Compound, Symmetry, System, Functional, Remark, Result
gas-phase dissociative ionization e⁻ + HNsBu2 → CH3CH2CHNHCH(CH3)CH2CH3⁺ + CH3 + 2 e⁻, -, parent molecule: di-sec-butylamine, CCSD(T)//ωB97X-D3(BJ), -, thermodynamic energy threshold E_thr at 0 K 8.39 eV
wet-etch reaction in which aqueous F⁻ breaks the Si-Si bond of silicon modeled as a SiF3-Si(OH)3 cluster, -, "microsolvated by 3 extra waters, 1 mol/L etchant, associative route", PBE0-D3(BJ)/SMD//B3LYP-D4, this method missed its lab check, activation free energy at 25 °C (largest rise from the reactants or any earlier minimum) 107.8 kJ mol⁻¹; common logarithm of the transition-state theory (TST) rate per bond per second in 1 molar etchant at 25 °C -6.1
NiAl, Pm-3m, "randomly placed Re atoms on Ni sites, 11.8 per 100 lattice sites, or 24% of the Ni sites, atoms at rest, averaged over directions", LDA + Kubo-Greenwood on PBEsol geometries, -, residual electrical resistivity 83.1 μΩ·cm; residual resistivity per unit defect concentration 7.0 μΩ cm per % of sites
amorphous InGaZnO4 with 6.9 OH per nm², -, "band of the Ga-O stretch of O bonded to Al, Ga and In (mixed with the Al-O stretch of O bonded to Al, Ga and In; skeletal bend at In bonded to five O; one mode per cell) at the reacting site after the step O-H* + AlMe3 → O-AlMe2* + CH4, 1.2 nm² cell", r2SCAN+rVV10, "such values missed their lab check in r2SCAN+rVV10; one small patch, and a learned potential made the glass; the product may have lower forms", "harmonic frequency ω 780 cm⁻¹; harmonic freq. (deuterated, H → D) 786 cm⁻¹"
V_Ga near the interface of HfO2 with the (0001) face of GaN, -, "4.2 Å into GaN from interface 2, N-polarity (000-1) face of GaN touching HfO2, 4 bonds to N", TASK, one site in one model; the defect moves or rebonds away from this site; the same calculation in HSE06 missed its lab check, U_eff = E(q+1) + E(q−1) − 2E(q) at q = +1 -0.56 eV; U_eff = E(q+1) + E(q−1) − 2E(q) at q = 0 0.80 eV
Be-alloyed rock-salt CaO containing 4 Be in place of Ca per 16 formula units, -, "single SQS, relaxed to zero stress", LDA, not checked against measurements, total energy referenced to 0.75 NaCl-type CaO plus 0.25 wurtzite-type BeO 313.6 meV per formula unit
aqueous-phase [Ga(C4H13N3)(H2O)3]3+, -, "octahedral, singlet, ligand bound by 3 amine N; ligand, in any protonation state: diethylenetriamine", B3LYP-D4/C-PCM with no outer waters, -, oxygen–hydrogen bond length for the most positive hydrogen 0.974 Å; zero-point vibrational energy 706.3 kJ mol⁻¹; number of atoms coordinated to Ga 6
amorphous In-Ga-O with In:Ga = 1:2, -, "Ga atom (bonded to 5 O; 3.55 Å from the defect) at an O vacancy holding one H (charge +1; as H on metal; the missing O was bonded to 1 In and 2 Ga; nearest metals Ga at 1.7 Å, In at 2.2 Å, Ga at 2.4 Å, In at 3.2 Å and Ga at 3.6 Å)", r²SCAN, "not checked against measurements; a learned potential made the glass; without the cell's charged background, about 0.2 eV higher per unit of positive charge; with the core hole its sign may differ", "Ga 1s binding energy shift in the initial-state approximation, relative to the Ga mean in the pristine film 0.40 eV; Ga 1s binding energy shift in the initial-state approximation, relative to the same atom without the defect 0.17 eV"
bare Co(0001) surface, -, "surface Co atom (bonded to 9 Co, and to Cl of the adsorbate; level with the adsorbate-free surface's top heavy atom; one of 8 alike) beside reacted InCl3 (split into In (on Co) and 3 × Cl (on Co)), surface concentration Γ = 1.19 nm⁻²", r2SCAN ΔSCF on r2SCAN+rVV10 geometries, "its lab check passed, but had no case like this; its calibration, in a metal, may not carry over; other products may be lower; about the mean of a spin-split line", "binding energy of the Co 2p3/2 photoemission line (zero at the Fermi level, calibrated using one measured line) 778.29 eV"
single Nb adatom at a type-A step edge (square microfacet) of Cu(111), -, -, transition-state theory on RPBE with r2SCAN+rVV10's prefactor, "the same calculation in r2SCAN+rVV10 missed its lab check on barriers; the adatom is metastable, as it's lower once it enters or rearranges the surface; only a scale, as the barrier is under 3 kT", Γ_hop per path on the terrace at 25 °C 2.1e+11 s⁻¹; Γ_hop per path on the terrace at 100 °C 3.1e+11 s⁻¹; Γ_hop per path on the terrace at 250 °C 5e+11 s⁻¹; Γ_hop per path on the terrace at 400 °C 6.5e+11 s⁻¹
α-Al2O3, R-3c, "Ga on Al's site next to a vacancy of O, net spin 0 μB at charge +2 and 1 μB at charge +1, in a metastable form at charge +2", HSE, "one charge is never the lowest (negative U); such barriers missed their lab check, and real ones can be far lower", "classical electron capture barrier at charge +2 from the configuration coordinate diagram 2.24 eV; Marcus barrier for conduction-band electron capture by the +2 charge state 1.77 eV; classical h⁺ capture barrier (CCD curve crossing, q_initial = +1) 0.47 eV; nonradiative hole capture barrier in the Marcus approximation, charge state +1 before capture 0.41 eV"
V_Si near the interface of HfO2 over SiO2 on Si(110), -, "0.6 Å into the Si from interface 4, the lower (110) face of Si against SiO2, at a site bonded to 1 O + 3 Si", TASK, one site in one model; the defect moves or rebonds away from this site; includes a wider rearrangement of the stack; not converged with the cell's size; the same calculation in HSE06 missed its lab check, U_eff = E(q+1) + E(q−1) − 2E(q) at q = +1 -0.21 eV; U_eff = E(q+1) + E(q−1) − 2E(q) at q = 0 1.38 eV; U_eff = E(q+1) + E(q−1) − 2E(q) at q = -1 0.03 eV
diamond (carbon), -, "Pt_C, charge +1, spin 1/2, about C3v symmetry, nucleus: C with 4 C at 1.52 to 1.54 Å, 3.65 Å from the atom with the most spin, mean of 3 alike", PBEsol on HSE06 geometries, -, isotropic HFCC for ¹³C 6.88 MHz; anisotropic ¹³C HFC A_aniso (A∥ = A_iso + 2A_aniso) 1.21 MHz; Voronoi spin population of the atom 0.008 electrons
the reaction Si3H8* → SiH3SiHSiH3* + H* on Si-terminated TaSi2(10-12) precovered with 11.8 Si per nm², -, 1.53 nm² cell, RPBE//rev-vdW-DF2, -, "Ea of the reverse step, with the products adsorbed apart as the reference 1.98 eV; saddle-point energy with respect to the gaseous reactant 1.01 eV"
Mg-Ge co-doped wurtzite GaN with 8.33% Mg and 8.33% Ge on the cation sites, -, "zero stress, single Ga40Mg4Ge4N48 SQS, homogeneous polarization switching via the nonpolar h-BN-like phase", HSE06 on r2SCAN+rVV10 geometries, not checked against measurements, barrier height for polarization switching 437.8 meV per formula unit
a-InGaZnO (In:Ga:Zn = 3:1:2), -, "O atom (bonded to 1 In and 3 Zn; 2.91 Å from the defect) at an O vacancy holding one H (charge -1; as H on metal; the missing O was bonded to 1 In and 2 Zn; nearest metals Zn at 1.8 Å, Zn at 2.0 Å, In at 2.1 Å, In at 3.3 Å and Ga at 3.4 Å)", r²SCAN, "such values missed their lab check; a learned potential made the glass; it may ionize in a larger cell; metals trap two of the electrons, and in HSE06 such forms are almost never as stable as charge +1", C_Q (e²qQ/h) of ¹⁷O 2.69 MHz; η (EFG) 0.86
cyclo[C(CF3)CHC(CF3)OSiHO]* → cyclo[C(CF3)CHC(CF3)OSiO]* + H* on Ir(111), -, -, rev-vdW-DF2, not checked against measurements, energy of reaction with all species adsorbed separately 0.21 eV
amorphous WO3, -, "reaction W-O + H2O → W-OH + H-O of one molecule with one W-O bond, at one 1.69 Å bond picked as typical, with the attacked W bonded to 5 O, and the leaving O to 1 W", r2SCAN on r2SCAN+rVV10 geometries, "barely checked against measurements; a learned potential made the glass; its cells are open ones, with large voids; probably about 0.2 eV too low, to judge by coupled cluster on molecules; the search is unsure in glasses with a metal; the attacked bond doesn't fully break", ETS (vs. free gas + empty glass) 0.51 eV; barrier height from the molecule's lowest-energy configuration adjacent to the bond 1.01 eV
zirconium diboride, P6/mmm, "lanthanum diffusion via vacancies, on the Zr sublattice, in a pair with one Zr vacancy", r²SCAN, -, q_Bader(La) at the transition state 1.26 e; magnetic moment of La at the transition state 0 μ_B; defect relaxation volume in the saddle-point configuration 14.1 Å^3; shortest La-B interatomic distance at the saddle point 2.61 Å; shortest La-Zr interatomic distance at the saddle point 3.12 Å
amorphous Ga-Zn-O with Ga:Zn = 1:5, -, "O atom (bonded to 1 Ga and 2 Zn; 3.23 Å from the defect) at interstitial H (charge -1; as a hydroxyl; nearest metals Zn at 2.5 Å, Zn at 2.6 Å, Zn at 2.7 Å, Zn at 2.8 Å and Zn at 2.9 Å)", HSE06 on r2SCAN geometries, "such values missed their lab check; a learned potential made the glass; metals trap two of the electrons, and in HSE06 such forms are almost never as stable as charge +1; includes a lasting rearrangement of the glass", C_Q (e²qQ/h) of ¹⁷O 3.69 MHz
trimolybdenum silicide, Pm-3n, "Cr3Si structure, under uniaxial tensile stress along [111]", r²SCAN, -, "lowest vibrational frequency of a small supercell strained 17.5% in tension (rigid translations removed, imaginary shown as negative) 1.10 THz"
Cr diffusion along the coincidence interface of Cu(111) with β-Si3N4(0001), -, "matched at 9:1 surface cells, rotated by 0°, Si3N4 strained by -0.3% and -0.3%", r²SCAN, this method missed its lab check; an idealized interface, energy change on segregation from the lowest-energy site in bulk Cu (negative if energetically favourable) -0.60 eV
bare Rh(111), -, "ordered monolayer of the carboxylic acid C9H18O2 (R-COOH → RCOO* + ½ H2, R = octyl), 5.36 molecules per nm², 1 per cell", rev-vdW-DF2, not checked against measurements, "per-molecule reaction energy ΔEr (from the uncoated surface and gaseous reactant, ΔEr < 0 favorable) -1.41 eV; reaction energy per unit area relative to the uncoated surface and gas-phase molecules (negative = favorable) -7.6 eV/nm²; work function of the unfunctionalized surface 5.46 eV"
Ti solute at the Σ13(510)[001] symmetric tilt grain boundary of fcc Al, -, 0.82 solutes per nm² of boundary, RPBE, the same calculation in r2SCAN missed its lab check, "segregation energy at the most stable site, relative to the most stable site in bulk Al (negative = bound) -0.12 eV"
HfO2, Pca21, "Ti on Hf's site next to a vacancy of O, charge +1, spin 1/2, on the O site with 4 Hf at a mean 2.18 Å, about C1 symmetry", DD-PBE0 on HSE06 geometries, the electron may be partly the host's own, total spin population on the Hf atoms 0.04 electrons; total spin population on the O atoms 0.11 electrons; total spin population on the Ti atoms 0.86 electrons
amorphous In-Zn-O with In:Zn = 1:5, -, "O atom (bonded to 4 Zn; 2.96 Å from the defect) at an O vacancy with one H 3.5 Å away (charge -1; as H on metal; the missing O was bonded to 1 In and 3 Zn; the metals nearest to the vacant site are In at 1.6 Å, Zn at 1.9 Å, Zn at 2.6 Å, Zn at 2.6 Å and Zn at 3.0 Å)", LAK on r2SCAN geometries, "such values missed their lab check; a learned potential made the glass; metals trap two of the electrons, and in HSE06 such forms are almost never as stable as charge +1; includes a lasting rearrangement of the glass", C_Q (e²qQ/h) of ¹⁷O 1.37 MHz
elementary step Mo(NH3)(PF3)4* → Mo(NH3)(PF3)3* + PF3* on the Mo/N termination of β-Mo2N(001), -, -, harmonic transition-state theory on rev-vdW-DF2, "this method missed its lab check on barriers; only an estimate, as no saddle converged", "log10(kf/s⁻¹) at 200 °C 9.2; log10(kf/s⁻¹) at 300 °C 9.7; log10(kf/s⁻¹) at 400 °C 10.1; log10 of the reverse rate constant in s⁻¹ at 300 °C, per site at unit coverages -2.9"
clean InP(110) surface after uptake of 12.2 O atoms/nm², -, "removal of one surface atom as InO(g), 1.47 nm² surface cell", rev-vdW-DF2//r2SCAN+rVV10, "not checked against measurements; a rebuilt layer, which a real surface needn't reach; an upper bound", "removal energy of the most easily removed site found, with surface species providing any ligands 4.91 eV"
molybdenum, Im-3m, "Ir on Mo's site at the ⟨100⟩ edge dislocation, ⟨100⟩(011) slip system, dislocation line along ⟨011⟩, one defect every 8.9 Å along the dislocation", GGA-PBEsol, -, shortest bond length of Ir at the dislocation core 2.55 Å; Löwdin atomic charge of Ir at the dislocation core 0.24 e; distance of the lowest-energy site from the dislocation core centre 1.7 Å; percentage excess in Voronoi volume at its preferred site in the pristine core -6.2 %
"SiO2 (amorphous, 4.1 surface OH per nm²)", -, "Si atom (in CH4Si; bonded to H and C, and to 2 O of the surface) of the adsorbed product of the step O-H* + O-SiH2Me* → (O)2SiHMe* + H2 (earlier: SiH3Me binds at O-H and loses H as H2), surface concentration Γ = 0.69 nm⁻²", HSE06 ΔSCF on r2SCAN+rVV10 geometries, "its lab check passed, but had no case like this; one small patch, and a learned potential made the glass; the surface is metastable, as it has a lower form; the product may have lower forms", BE(Si 2p3/2) relative to E_vac of the surface prior to adsorption (single-line experimental calibration) 107.96 eV; Si 2p3/2 BE shift from the substrate signal -0.95 eV
Ge(100)-2×1 with the dangling bond of every dimer atom saturated by one H, -, "etch step (*Ge)2(*GeH)Ge• + CH3Cl(g) → (*Ge)2(*GeH)GeCl + CH3(g) (the dangling bond taking Cl from CH3Cl), 1.28 nm² surface cell", r2SCAN+rVV10, "its k-points omit Γ, so the gap may be too wide", "slab valence band maximum (VBM) including surface states, relative to vacuum, before reaction -4.93 eV; pre-reaction lowest unoccupied energy level of the slab with respect to vacuum -4.18 eV; vacuum-aligned highest occupied level of the product slab, free of gaseous products -5.22 eV"
a-InGaZnO (In:Ga:Zn = 1:3:6), -, "O atom (bonded to 1 In and 3 Zn; 3.39 Å from the defect) at an O vacancy holding one H (charge -1; as H on metal; the missing O was bonded to 1 Ga and 3 Zn; nearest metals Zn at 1.5 Å, Ga at 1.7 Å, Zn at 2.0 Å, Zn at 2.3 Å and Ga at 3.4 Å)", r²SCAN, "such values missed their lab check; a learned potential made the glass; metals trap two of the electrons, and in HSE06 such forms are almost never as stable as charge +1", C_Q (e²qQ/h) of ¹⁷O 1.48 MHz; η (EFG) 0.77